DFT results

Task: estimate the PET-OMAD-S (machine-learned potential) result for rock salt niobium(IV) carbide (external pressure of 7.5 GPa).
Answer: polycrystalline shear modulus in the Voigt-Reuss-Hill approximation 148.3 GPa, E_VRH 382.9 GPa, c11 617.0 GPa, c12 149.5 GPa, c44 108.4 GPa and ν_H 0.291
Experimentally, NbC (Fm-3m) at ambient pressure has a shear modulus of 167 GPa (average shear modulus) and a Young's modulus of 580 GPa. Experimentally, NbC (fcc, Fm-3m) at ambient pressure has a Poisson's ratio of 0.21. Experimentally, NbC (rock salt, Fm-3m) at ambient pressure has a C11 of 620 GPa (single crystal), a C12 of 200 GPa (single crystal) and a C44 of 150 GPa (single crystal).

Task: estimate the PET-OMAD-S (machine-learned potential) result for calcium selenide (space group P6_3/mmc).
Answer: polycrystalline shear modulus in the Voigt-Reuss-Hill approximation 10.20 GPa, E_VRH 28.12 GPa and ν_H 0.379

Task: estimate the EAM (force field) result for TiAgCuAl (space group P4mm).
Answer: polycrystalline shear modulus in the Voigt-Reuss-Hill approximation 31.62 GPa, E_VRH 85.95 GPa, c11 167.3 GPa, c12 66.83 GPa, c13 90.59 GPa and c33 104.2 GPa

Q: What does PBEsol give for Sr2ZnN2 (space group I4/mmm)?
A: The polycrystalline shear modulus in the Voigt-Reuss-Hill approximation is 37.69 GPa, the E_VRH is 96.50 GPa, the c11 is 128.0 GPa, the c12 is 35.59 GPa and the c13 is 39.14 GPa.